{"compound": "BaAu4Sn", "space_group": "C2/m", "method": "r²SCAN", "hyperbolic bandwidth [eV]": 0.00, "absorptive part ε_2 of the interband dielectric function averaged from 800 to 2500 nm": 42}
{"compound": "AgGaP2Se6", "space_group": "Pbca", "experiment": "band gap 2.6 eV (α, orthorhombic)", "method": "HSE06", "computed electronic band gap [eV]": 2.49}
{"compound": "C14H12BrNO", "space_group": "P21, No. 4", "method": "r2SCAN+rVV10", "magnitude of C_Q(N) [MHz]": 3.87, "frequency of the uppermost N NQR line [MHz]": 3.02, "EFG V_zz (Br) [×10²¹ V/m²]": 77.2, "η_Q(Br)": 0.10, "magnitude of C_Q(Br) [MHz]": 576, "frequency of the uppermost Br NQR line [MHz]": 288}
{"compound": "RbCd(CO3)F", "space_group": "P-6c2", "method": "r²SCAN", "average Rb Bader charge [e]": 0.90, "average Cd Bader charge [e]": 1.41, "average C Bader charge [e]": 2.35, "average O Bader charge [e]": -1.28, "average F Bader charge [e]": -0.81}